Crystal & Space group & Theory & Result \\
\hline
β-H3RbSi & - & LDA & volume per atom 15.9 Å³ per atom \\
CrB-type YSi & Cmcm & PBEsol & bulk elastic modulus 96 GPa \\